Relaxed structures from a DFT study of these cases:
- HfCl4 adsorbed on a full inhibitor layer of (dimethylamino)trimethylsilane (bound by SiMe3(NMe2) → SiC5H14N* + ½ H2; 1.9 per nm²) on bare Ir(111)
- the reaction HfCl4 → HfCl3* + Cl* at a full inhibitor layer of (dimethylamino)trimethylsilane (bound by SiMe3(NMe2) → SiC5H14N* + ½ H2; 1.9 per nm²) on bare Ir(111)
- the reaction [C5H14NSi]* + HfCl4 → Cl* + [C5H14NSi]HfCl3* at a full inhibitor layer of (dimethylamino)trimethylsilane (bound by SiMe3(NMe2) → SiC5H14N* + ½ H2; 1.9 per nm²) on bare Ir(111)
- HfCl4 adsorbed on a full inhibitor layer of (dimethylamino)trimethylsilane (bound by SiMe3(NMe2) → SiC5H14N* + ½ H2; 1.9 per nm²), less one molecule per cell, on bare Ir(111)
- the reaction HfCl4 → HfCl3* + Cl* at a full inhibitor layer of (dimethylamino)trimethylsilane (bound by SiMe3(NMe2) → SiC5H14N* + ½ H2; 1.9 per nm²), less one molecule per cell, on bare Ir(111)

They can include metastable forms and reference structures, such as a clean host or a free molecule. Learned potentials proposed many of the starting structures, and made any amorphous part.

A slab (C10H28Ir100N2Si2), relaxed in r2SCAN+rVV10 with the first 50 atoms held:
142
Lattice="13.5546 0 0 -6.7773 11.7386 0 0 0 25" pbc="T T F"
Ir 0 1.565 6
Ir 2.711 1.565 6
Ir 5.422 1.565 6
Ir 8.133 1.565 6
Ir 10.844 1.565 6
Ir -1.355 3.913 6
Ir 1.356 3.913 6
Ir 4.066 3.913 6
Ir 6.777 3.913 6
Ir 9.488 3.913 6
Ir -2.711 6.261 6
Ir 0 6.261 6
Ir 2.711 6.261 6
Ir 5.422 6.261 6
Ir 8.133 6.261 6
Ir -4.066 8.608 6
Ir -1.355 8.608 6
Ir 1.356 8.608 6
Ir 4.066 8.608 6
Ir 6.777 8.608 6
Ir -5.422 10.956 6
Ir -2.711 10.956 6
Ir 0 10.956 6
Ir 2.711 10.956 6
Ir 5.422 10.956 6
Ir 1.355 0.783 8.213
Ir 4.066 0.783 8.213
Ir 6.777 0.783 8.213
Ir 9.488 0.783 8.213
Ir 12.199 0.783 8.213
Ir 0 3.13 8.213
Ir 2.711 3.13 8.213
Ir 5.422 3.13 8.213
Ir 8.133 3.13 8.213
Ir 10.844 3.13 8.213
Ir -1.356 5.478 8.213
Ir 1.355 5.478 8.213
Ir 4.066 5.478 8.213
Ir 6.777 5.478 8.213
Ir 9.488 5.478 8.213
Ir -2.711 7.826 8.213
Ir 0 7.826 8.213
Ir 2.711 7.826 8.213
Ir 5.422 7.826 8.213
Ir 8.133 7.826 8.213
Ir -4.066 10.174 8.213
Ir -1.355 10.174 8.213
Ir 1.355 10.174 8.213
Ir 4.066 10.174 8.213
Ir 6.777 10.174 8.213
Ir 2.709 0 10.383
Ir 5.421 -0.001 10.387
Ir 10.845 0.006 10.406
Ir 13.549 0 10.382
Ir 1.351 2.348 10.384
Ir 4.067 2.35 10.384
Ir 6.78 2.35 10.385
Ir 9.5 2.343 10.405
Ir 12.19 2.354 10.436
Ir -2.699 4.685 10.417
Ir -0.016 4.686 10.416
Ir 2.715 4.702 10.387
Ir 5.42 4.717 10.415
Ir 8.134 4.694 10.391
Ir -4.065 7.042 10.386
Ir -1.355 7.041 10.379
Ir 1.361 7.044 10.385
Ir 4.075 7.05 10.439
Ir 6.762 7.041 10.406
Ir -2.709 9.393 10.384
Ir 0.004 9.392 10.389
Ir 2.722 9.386 10.407
Ir 5.411 9.385 10.405
Ir 8.128 9.388 10.387
Ir 1.36 11.736 10.384
Ir 0.028 1.548 12.548
Ir 8.154 6.256 12.549
Ir 6.803 8.624 12.549
Ir 2.682 10.959 12.546
Ir 5.447 10.959 12.546
Ir 2.72 1.561 12.561
Ir 5.421 1.564 12.563
Ir 8.108 1.56 12.557
Ir 1.374 3.911 12.551
Ir 4.057 3.893 12.557
Ir 6.786 3.896 12.554
Ir 9.477 3.915 12.557
Ir 2.69 6.249 12.562
Ir -2.714 6.284 12.553
Ir 0.005 6.278 12.556
Ir -4.06 8.612 12.563
Ir -1.356 8.615 12.562
Ir 1.333 8.605 12.559
Ir -5.414 10.957 12.564
Ir -2.711 10.956 12.559
Ir -0.006 10.956 12.565
Ir 10.834 1.54 12.681
Ir -1.344 3.922 12.722
Ir 5.434 6.252 12.716
Ir 4.062 8.632 12.674
C 10.855 1.308 14.782
C 4.053 8.859 14.775
H 0.882 3.887 14.942
H 9.148 4.452 14.914
H 2.396 5.686 14.931
H 7.666 6.31 14.94
N -1.239 3.924 14.974
N 5.545 6.258 14.972
H 11.681 0.647 15.067
H 9.932 0.806 15.1
H 6.336 4.304 15.141
H -0.469 5.887 15.139
H 3.113 9.337 15.082
H 4.859 9.542 15.069
H 0.126 2.302 15.171
H 4.569 4.38 15.173
H -2.235 5.791 15.173
H 6.899 7.891 15.159
C 0.054 3.36 15.434
C 6.833 6.834 15.428
C 5.479 4.878 15.51
C -1.319 5.304 15.51
Si 10.977 2.895 15.703
Si 4.2 7.277 15.702
C 9.414 3.9 15.824
C 2.65 6.251 15.835
H 8.584 3.219 16.036
H 1.809 6.92 16.041
H 0.157 3.483 16.518
H 6.937 6.718 16.512
H 9.485 4.623 16.642
H 5.511 4.897 16.607
H -1.286 5.287 16.607
H 2.735 5.539 16.662
C 11.461 2.53 17.483
C 4.688 7.66 17.477
H 5.504 8.38 17.546
H 12.291 1.826 17.563
H 10.594 2.067 17.964
H 3.815 8.108 17.961
H -1.845 3.422 18.063
H 4.957 6.776 18.061
